Simulation summary

| crystal | system | method | remark | axial ⁹¹Zr hyperfine coupling b (A∥ = a + 2b) [MHz] |
|---|---|---|---|---|
| monoclinic ZrO2 | carbon substitutional on oxygen paired with an aluminum substitutional on zirconium, charge 0, spin 1/2, on the O site with 3 Zr at a mean 2.09 Å, about C1 symmetry, nucleus: Zr with 7 O at 2.03 to 2.34 Å, 3.31 Å from the atom with the most spin | HSE06 | this charge is never the stable one; the isotropic part lacks core polarization | -1.53 |